PdRh2Sc4Zn [R-3m], substitutional Zr impurity at the Sc site (next to 1 Pd, 4 Rh and 3 Zn), sublattice concentration 1/16 / HSE06 hybrid DFT / density of states within about 0.4 eV of the Fermi level 0.459 states/eV per atom
ScPtIn2 [Cmcm], Ag substituting for In, 1 in 16 / DFT (PBEsol) / density of states within about 0.4 eV of the Fermi level 0.400 states/eV per atom
Y8GeTe3Se3 [R-3m], I substituting for Te, 1 in 6 / r2SCAN+D3(BJ) / density of states within about 0.4 eV of the Fermi level 0.427 states/eV per atom
A15 PdV3 [Pm-3n] / r2SCAN+rVV10 / density of states within about 0.4 eV of the Fermi level 1.262 states/eV per atom
Mg2PdNi [P4/mmm] / DFT (PBEsol) / density of states within about 0.4 eV of the Fermi level 0.361 states/eV per atom
ZrPt5As [P4/mmm], Ga substituting for As, 1 in 4 / r2SCAN meta-GGA / density of states within about 0.4 eV of the Fermi level 0.338 states/eV per atom
GeLa6Se5 [C2/m] / r2SCAN+SOC / density of states within about 0.4 eV of the Fermi level 0.497 states/eV per atom
YNiGe [Pnma], neutral Ge vacancy, 24-atom cell / r2SCAN+rVV10 / density of states within about 0.4 eV of the Fermi level 0.542 states/eV per atom
CaTi2Ir2 [I4/mmm], neutral Ca-on-Ti antisite, 25-atom cell / HSE06 hybrid DFT / density of states within about 0.4 eV of the Fermi level 0.531 states/eV per atom
Nb5Te4 [I4/m], substitutional Sc impurity at the Nb site (7-fold site), sublattice concentration 1/15 / vdW-DF2 / density of states within about 0.4 eV of the Fermi level 0.500 states/eV per atom
Mg8LaZn4 [C2/m], Li substituting for Mg (12-fold site), 1 in 16 / vdW-DF (remark: doubtful) / density of states within about 0.4 eV of the Fermi level 0.360 states/eV per atom
rhombohedral CNi3 / HSEsol / density of states within about 0.4 eV of the Fermi level 0.349 states/eV per atom
GeHf2Mn3 [R-3m] / AM05 / density of states within about 0.4 eV of the Fermi level 1.157 states/eV per atom / spin polarisation near the Fermi level 25.36 % / largest spin moment on one atom 0.404 μB
Ca2RhIr3Sn4 [P-4m2], neutral Sn vacancy (site 1 of 3), 30-atom cell / HSE06 hybrid DFT / density of states within about 0.4 eV of the Fermi level 0.375 states/eV per atom
AuCo2CuN [P4/mmm] / TASK / density of states within about 0.4 eV of the Fermi level 0.546 states/eV per atom / spin polarisation near the Fermi level -64.67 % / largest spin moment on one atom 1.690 μB
Ge4La3Pt4 [Immm], neutral vacancy on the Ge sublattice (3-fold site), 33-atom supercell / DFT (PBEsol) / density of states within about 0.4 eV of the Fermi level 0.680 states/eV per atom
CdGa2MgPt4 [Cmmm] / r2SCAN meta-GGA / density of states within about 0.4 eV of the Fermi level 0.258 states/eV per atom
Al3C3Hf4Nb2 [C2/c], neutral H interstitial, 24-atom supercell / HISS / density of states within about 0.4 eV of the Fermi level 0.232 states/eV per atom
Co3Ga3Ge [R-3m] / optB88-vdW / density of states within about 0.4 eV of the Fermi level 0.642 states/eV per atom / spin polarisation near the Fermi level -7.36 % / largest spin moment on one atom 0.309 μB
Ge2MgRh2Sr [P4mm], substitutional As impurity at the Ge site (site 1 of 2), sublattice concentration 1/8 / r2SCAN+SOC / density of states within about 0.4 eV of the Fermi level 0.385 states/eV per atom
Pt2ScZn [I4/mmm], neutral vacancy on the Zn sublattice, 32-atom supercell / r2SCAN+rVV10 / density of states within about 0.4 eV of the Fermi level 0.297 states/eV per atom
NbSnTi2 [P4/mmm], neutral Ti-on-Sn antisite, 32-atom supercell / MS-PBEl / density of states within about 0.4 eV of the Fermi level 0.965 states/eV per atom
CoGeSn [F-43m] / optPBE-vdW / density of states within about 0.4 eV of the Fermi level 0.654 states/eV per atom
Co4MoTi5 [P4/mmm] / HISS / density of states within about 0.4 eV of the Fermi level 0.581 states/eV per atom
Au2Co4Mn2N [I4/mmm] / r2SCAN meta-GGA / density of states within about 0.4 eV of the Fermi level 0.620 states/eV per atom / spin polarisation near the Fermi level -31.17 % / largest spin moment on one atom 3.246 μB
GaRhSr2 [R3m], substitutional Sn impurity at the Ga site, sublattice concentration 1/7 / HSE06 hybrid DFT / density of states within about 0.4 eV of the Fermi level 0.637 states/eV per atom
YbPdPb [P-62m], Au substituting for Pd (next to 3 Pb and 6 Yb), 11.1% Au / revTPSS / density of states within about 0.4 eV of the Fermi level 0.494 states/eV per atom
C3GeSi4 [Pmn21], neutral vacancy on the Si sublattice (next to 3 C and 1 Ge), 32-atom supercell / optB88-vdW / density of states within about 0.4 eV of the Fermi level 0.103 states/eV per atom
AuCu6Sn5 [Pm] / DFT (PBEsol) / density of states within about 0.4 eV of the Fermi level 0.355 states/eV per atom
Mg7Sb [Fm-3m], substitutional Cd impurity at the Mg site (next to 12 Mg), sublattice concentration 1/28 / HSE12s / density of states within about 0.4 eV of the Fermi level 0.316 states/eV per atom
ordered Sn0.125Ge0.875 [Pm], neutral vacancy on the Ge sublattice (site 9 of 14), 32-atom supercell / HISS (remark: doubtful: a label or description may not fit the structure that was computed) / density of states within about 0.4 eV of the Fermi level 0.129 states/eV per atom
AgMgSr2 [Fm-3m] / rSCAN / density of states within about 0.4 eV of the Fermi level 0.789 states/eV per atom